| formula | space group | functional | remark | magnetic moment [μ_B/atom] |
|---|---|---|---|---|
| Nb16N17 | Pmm2 | DFT-r2SCAN | - | 0.0 |
| Ti₃VC₄ | R3̄m | DFT-r2SCAN | - | 0.0 |
| Bi12MoSb11Te36 | P1 | r²SCAN+rVV10 | the magnetic order is undecided | 0.1 |
| Bi₂P₃N₇ | P4̄2₁m | DFT-r2SCAN | - | 0.0 |
| KAlSi₂P₄ | I4̄m2 | DFT-r2SCAN | - | 0.0 |
| Hf₁₂Os₉Ag₅ | Cmmm | DFT-r2SCAN | - | 0.0 |
| Al₂Ti₂Se₄S₃ | P3̄m1 | vdW-DF3-opt2 | - | 0.0 |
| Ba₆CaNi₂W₃O₁₈ | I4/m | DFT-r2SCAN | - | 0.0 |
| VFe₃B₄ | P4̄m2 | DFT-r2SCAN | - | 0.8 |
| RuPdZn6 | Fm-3m | DFT-r2SCAN | - | 0.0 |
| Mg2Sn7Te10 | P4/mmm | r²SCAN+rVV10 | - | 0.0 |
| Zr₂Hg₄In₂N | P3̄m1 | r²SCAN+rVV10 | - | 0.0 |
| CuGe₂P₃ | Cc | DFT-r2SCAN | - | 0.0 |
| Pd₂AgAs₆ | Pca2₁ | DFT-r2SCAN | - | 0.0 |
| KZr₃N₄ | R3̄m | DFT-r2SCAN | - | 0.0 |
| Hg₁₀Zn₆TcO₁₇(OH) | P1 | DFT-r2SCAN | the magnetic order is undecided | 0.0 |
| Ge₂Si₁₇ | Imma | DFT-HSE06 | - | 0.0 |
| BO | R-3m | rev-vdW-DF2 | - | 0.0 |
| Hg₆Al(BF₄)As₂Te₂F₄ | P3m1 | r²SCAN+rVV10 | - | 0.0 |
| RhAuSn₂ | P2₁/m | DFT-r2SCAN | - | 0.0 |
| delafossite LuAgO2 | R-3m | DFT-r2SCAN | - | 0.0 |
| Y₄Ag₂Sb | I4̄2d | r²SCAN+rVV10 | - | 0.0 |
| SrCuSF | P4/nmm | DFT-r2SCAN | - | 0.0 |
| Ba16OsW7O40 | Cm | DFT-r2SCAN | the magnetic order is undecided | 0.0 |